{"formula": "WSSe/WSSe bilayer (AbA BcB, bottom layer Se-W-S, top layer S-W-Se, both read upward)", "case": "under a vertical pressure of 8 GPa, sites lettered from the bottom, anions in capitals", "xc": "optB86b-vdW", "remark": "not checked against measurements; sensitive to the choice of valence shells", "interlayer spacing between the facing atomic planes [Å]": 2.532}
{"formula": "ZrSSe stacked AbC AcB on a PtSe₂ layer, its Se side down and S side up (Se-Zr-S)", "case": "sites lettered from the bottom, anions in capitals, strained to a common lattice", "xc": "r2SCAN+rVV10", "remark": "not checked against measurements", "interlayer spacing between the facing atomic planes [Å]": 3.144, "electrostatic potential step (vacuum above minus below) [mV]": 163.1, "interlayer shear mode of rigid layers [cm-1]": 13.4, "interlayer breathing mode of rigid layers [cm-1]": 28.5, "electron transfer from the lower layer to the upper [×10¹² cm⁻²]": -3.11}